We ran r2SCAN+rVV10 on In(SeO3)Cl [Pbca] and found that its mean onsite force constant of the indium atoms is 228 N/m, its mean onsite force constant of the selenium atoms is 531 N/m, its mean onsite force constant of the chlorine atoms is 80 N/m and its mean onsite force constant of the oxygen atoms is 231 N/m.